First-principles data

- alpha-cristobalite SiO2 (101) surface carrying 4.9 × 10¹⁴ single silanols/cm², band of the torsion of OH bonded to Si (one mode per cell) at the reacting site before the step O-MoCl4* + N2H4 → O-MoCl3(NHNH2)* + HCl (earlier: MoCl5 binds at O-H and loses Cl as HCl), 1.6 nm² surface cell: PBEsol (remark: such values missed their lab check in r2SCAN+rVV10) harm. freq. 528 cm⁻¹
- HfO2 (Pca21), Sr on Hf's site next to Y on Hf's site, charge 0, spin 1/2, about C1 symmetry, nucleus: Sr with 8 O at 2.33 to 2.86 Å, part of the defect, 2.47 Å from the atom with the most spin: HSE06 (remark: a lower, rearranged state exists; the electron may be partly the host's own; the isotropic part lacks core polarization) strontium-87 hyperfine tensor eigenvalue closest to zero -0.43 MHz, principal HFCC A(⁸⁷Sr), intermediate in magnitude 1.40 MHz, ⁸⁷Sr hyperfine principal component Azz (largest in magnitude) 1.44 MHz
- SiI2* dissociation to SiI* + I* over Si-precovered, Si-terminated TaSi2(10-12) (15.7 adatoms/nm²), supercell area of 1.53 nm²: optB88-vdW//rev-vdW-DF2 (remark: not checked against measurements; the surface itself rearranges; the layer rearranges into a lower form than its reference; the layer is metastable) reaction energy for separately adsorbed reactants and products -0.23 eV
- CH3CH2CCHCCHCH adsorbed on Co/Si-terminated CoSi2(110): rev-vdW-DF2 net Bader charge of the adsorbate -2.25 e, ΔΦ (after minus before adsorption) at one adsorbate per 1.21 nm² -0.69 eV, highest-frequency harmonic mode of the adsorbate 3010 cm⁻¹
- silicon, C(i)–Pt(Si) complex, lowest formation energy configuration for each q: DD-r2SCAN minimum principal component of the elastic dipole tensor, charge state -1, Fermi level at the valence band maximum (positive for expansion) -10.2 eV, intermediate principal value of the elastic dipole tensor (positive = expansive) for charge state -1, Fermi level at the VBM -6.3 eV, elastic dipole tensor, max. principal value (q = -1, EF at VBM, > 0 for expansion) 17.8 eV
- alpha-alumina, Ta(Al), charge -1, spin 3/2, about C3 symmetry, nucleus: Ta with 6 O at 2.11 to 2.16 Å, part of the defect and with the most spin: DD-PBE0 on HSE06 geometries (remark: transition-metal guests' couplings missed their lab check; the orbital term is left out, and may be large; the isotropic part lacks core polarization) dipolar hyperfine coupling constant of ¹⁸¹Ta (T in A∥ = a_iso + 2T) -0.63 MHz
- arsenic vacancy (V_As) in the vicinity of the Al2O3/In0.5Ga0.5As(110) interface, interface 1 (Al2O3 on the upper (110) face of In0.5Ga0.5As), 3.1 Å into In0.5Ga0.5As, bonded to 2 Ga + 2 In: r2SCAN (remark: one site in one model; one charge is only metastable; not converged with the cell's size; the same calculation in HSE06 missed its lab check) defect transition level (+3/+1) above EV of In0.5Ga0.5As -0.34 eV, defect transition level (+2/+1) above EV of In0.5Ga0.5As -0.42 eV
- IrCl3 adsorbed on an IrSi(011) slab (axes b < a < c), Si-terminated and precovered with 19.1 Ir per nm², supercell area of 1.57 nm²: rev-vdW-DF2 (remark: this method missed its lab check on clean surfaces; the surface itself rearranges; an adsorbed state may be short-lived; it may split as it lands) ΔE_ads (negative for stable adsorption) -6.12 eV